Calculated properties

crystal, symmetry, functional, remark, result, measured
ScAlN2, "Pmmn, orthorhombic", DFT (LDA), doubtful, mean electronic relative permittivity 8.126; long-wavelength refractive index (mean over directions) 2.851, -
GaAlO3, "R32, rhombohedral", DFT-PBEsol, -, mean electronic relative permittivity 3.773; long-wavelength refractive index (mean over directions) 1.942; birefringence (extraordinary less ordinary index) -0.026, -
Ba3SrTe4, Pm-3m, DFT-PBEsol, -, mean electronic relative permittivity 6.318; long-wavelength refractive index (mean over directions) 2.514; birefringence (extraordinary less ordinary index) 0.000, -
ScGaYAlN4, "Pm, monoclinic", DFT-PBEsol, -, mean electronic relative permittivity 6.355; long-wavelength refractive index (mean over directions) 2.521, -
HfZrSn2O8, "I-4, tetragonal", DFT-PBE, -, mean electronic relative permittivity 5.188; long-wavelength refractive index (mean over directions) 2.278; birefringence (extraordinary less ordinary index) -0.105, -
cubic K2LiAlF6, -, DFT-PBE, -, mean electronic relative permittivity 2.054; long-wavelength refractive index (mean over directions) 1.433; birefringence (extraordinary less ordinary index) 0.000, "K2LiAlF6 (phase not stated): refractive index 1.391 (at 589 nm, middle principal value)"
Al4SbPAs2, "Pm, monoclinic", DFT-PBEsol, doubtful, mean electronic relative permittivity 10.07, -
sulvanite-type Cu3TaSe4, -, DFT-PBE, -, mean electronic relative permittivity 6.836; long-wavelength refractive index (mean over directions) 2.615; birefringence (extraordinary less ordinary index) 0.000, -
CsRb3K2Br6, "Cmmm, orthorhombic", DFT-PBE, -, mean electronic relative permittivity 2.836; long-wavelength refractive index (mean over directions) 1.684, -
ZrMo2O8, P-3m1, PBE+D3(BJ), -, mean electronic relative permittivity 4.017; long-wavelength refractive index (mean over directions) 2.004; birefringence (extraordinary less ordinary index) -0.182, -
Li4ICl3, "Pm-3m, cubic", DFT-PBE, -, mean electronic relative permittivity 3.211; long-wavelength refractive index (mean over directions) 1.792; birefringence (extraordinary less ordinary index) 0.000, -
cubic PbTiO3, -, DFT-PBEsol, -, mean electronic relative permittivity 8.639; long-wavelength refractive index (mean over directions) 2.939; birefringence (extraordinary less ordinary index) 0.000, "PbTiO3 (P4mm): electronic permittivity 7 (300 K); PbTiO3 (tetragonal, P4mm): refractive index 2.75 (at 589 nm)"
Ba2ZrSnO6, "Fm-3m, cubic", DFT-PBEsol, -, mean electronic relative permittivity 4.659; long-wavelength refractive index (mean over directions) 2.159; birefringence (extraordinary less ordinary index) 0.000, -
Al5GaN6, P31m, DFT-PBE, -, mean electronic relative permittivity 4.739; long-wavelength refractive index (mean over directions) 2.177; birefringence (extraordinary less ordinary index) 0.046, -
Ga2LaYO6, R32, DFT-PBE, -, mean electronic relative permittivity 4.836; long-wavelength refractive index (mean over directions) 2.199; birefringence (extraordinary less ordinary index) -0.073, -
BaTe2O6, "Cmcm, orthorhombic", DFT-r2SCAN, -, mean electronic relative permittivity 4.156; long-wavelength refractive index (mean over directions) 2.039, -
wurtzite AlAs, -, DFT-PBEsol, -, mean electronic relative permittivity 9.537, "AlAs (zinc-blende, F-43m): electronic permittivity 8.2"
CaMgF4, "P4/mmm, tetragonal", DFT (LDA), -, mean electronic relative permittivity 2.259; long-wavelength refractive index (mean over directions) 1.503; birefringence (extraordinary less ordinary index) 0.007, -
HfTiO4, "I-4m2, tetragonal", DFT-PBE, -, mean electronic relative permittivity 5.387; long-wavelength refractive index (mean over directions) 2.321; birefringence (extraordinary less ordinary index) -0.146, "HfTiO4 (orthorhombic, Pbcn): refractive index 2.08 (film, at 550 nm, as deposited, XPS Hf:Ti 0.48:0.52)"
B6P5N, "P31m, trigonal", DFT-PBEsol, doubtful, mean electronic relative permittivity 9.106; long-wavelength refractive index (mean over directions) 3.018, -
3C-AlN, -, PBEsol+D3(BJ)-ATM, -, mean electronic relative permittivity 4.618, electronic permittivity 4.2 (zinc blende)
Mg2GeSiN4, P21, r2SCAN+D3(BJ)-ATM, -, mean electronic relative permittivity 4.352; long-wavelength refractive index (mean over directions) 2.086, -
B2AsN, "Cm, monoclinic", AM05, -, mean electronic relative permittivity 8.446; long-wavelength refractive index (mean over directions) 2.906, -
InGaAl2O6, "Cm, monoclinic", DFT-PBE, -, mean electronic relative permittivity 3.678; long-wavelength refractive index (mean over directions) 1.918, -